formula & symmetry & system & experimental value & theory & remark & result \\
\hline
MnHAsO4·H2O & P21 & - & - & r2SCAN+U+rVV10 & - & V/N 10.5 A^3/atom \\
Cu16ZnGa6TiB8S32 & P-4 & - & - & r2SCANh & - & formation energy from the elements -0.63 eV atom⁻¹ \\
HfRh(211) surface & Pm$\bar{3}$m, no. 221 & - & - & r2SCAN & - & surface energy γ 1.76 J m-2 \\
AlSiCN & Pmc21 & - & - & a search for surface states (r2SCAN) & may differ on a face or cut of like energy & theoretical part of the energy gap E$_g$ taken up by surface states 1.31 eV; theoretical extension of filled surface states into the gap from the valence band edge 0.13 eV; theoretical in-gap extent of unoccupied surface states below the bulk CBM 1.19 eV \\
LaO(NO$_3$) (lanthanum oxynitrate) & P$\bar{6}$2c, no. 190 & - & - & r2SCAN & - & B$_0$ 80 GPa \\
MgMo$_2$O$_7$ (magnesium dimolybdate) & Pa$\bar{3}$, no. 205 & - & - & r2SCAN & - & net spin moment 0.00 μB/atom \\
CaHgO$_2$ & R$\bar{3}$m, no. 166 & - & - & HSEsol & - & theoretical E$_g$ (direct) 4.15 eV; volumetric mass density 6.73 g/cm3; signed distance to the hull of all other phases (positive above) -113 meV per atom \\
HgXe35 & P-6m2 & (11-20) surface & - & r2SCAN+rVV10 & - & surface energy γ 0.07 J m-2 \\
NaLi$_5$MgTe$_4$ & Cmcm, no. 63 & - & - & r2SCAN+rVV10 & - & average electron effective mass 0.37 m_0 \\
NaBTeO$_5$ & Pna2$_1$, no. 33 & - & - & HSE06 & - & theoretical band gap E$_g$ 4.42 eV \\
Co2HfGe & P63/mmc & - & - & r2SCAN & - & volumetric mass density 10.79 g/cm3; signed distance to the hull of all other phases (positive above) 95 meV per atom; cohesive energy 5.30 eV atom⁻¹; D(E$_F$) 0.41 per eV per atom \\
NiCu$_{16}$ZnGe$_6$(001) surface & Pm, no. 6 & - & - & r2SCAN & on the NiCuZnGe3 side of (001), next to Cu and Ni & r2SCAN dissociative adsorption energy of H$_2$ (adjacent fragments) -0.90 eV \\
Hf$_{11}$N$_{12}$ & R$\bar{3}$m, no. 166 & - & - & r2SCAN & - & formation energy from the elements -1.82 eV atom⁻¹ \\
HfZrO$_2$S$_2$ & Pmma, no. 51 & - & - & HSE06 & - & theoretical E$_g$ (direct) 1.77 eV; bandgap calculated with spin–orbit coupling (SOC) 1.68 eV; volumetric mass density 7.51 g/cm3; signed distance to the hull of all other phases (positive above) 38 meV per atom \\
3R-WS2 & R3m & - & smallest direct gap = 2.06 eV (3R, 77 K, A exciton transition energy, exciton binding not added) & HSE06 & - & theoretical E$_g$ (direct) 2.30 eV \\
In2W3O12 & P213 & - & - & HSE06 & - & theoretical band gap E$_g$ 6.17 eV \\